Computed values

HSE gives PbSiAs2 [No. 156] a theoretical E_gap of 0.00 eV.

r2SCANh predicts that KNaH2Te2 [No. 6] has a theoretical smallest valence-to-conduction band gap at the same k-point of 3.270 eV.

rSCAN predicts that CoPt2Al [R3m] (on the lattice of CoPt2Ni) has a magnetic moment per atom of 0.46 μB/atom.

GGA-PBE predicts that NbCrMo [No. 156] has a density of states within about 0.2 eV of the Fermi energy of 0.600 states/eV per atom and a mean carrier speed at the Fermi energy of 6.412 10⁵ m/s.

GGA-PBEsol predicts that Pb3Ti2SnO9 [No. 8] (+4.5% shear strain between [001] and [010]) (remark: doubtful) has an electron effective mass m* of 1.73 m_e.

PET-MAD-S 1.6 (machine-learned potential) gives YGaAl2N4 [P3m1] a volume per atom of 12.4 Å³/atom.

GGA-PBEsol predicts that AuCuSn2 [No. 164] has a volume per atom of 20.3 Å³/atom.

GGA-PBEsol predicts that W5Mo2N7 [P-6m2] (+1.5% shear strain between [0001] and [11-20]) has a mean NN distance of 2.152 Å, a minimum distance from N to its nearest neighbors of 2.131 Å and a longest center-to-vertex distance in the N coordination polyhedron of 2.246 Å.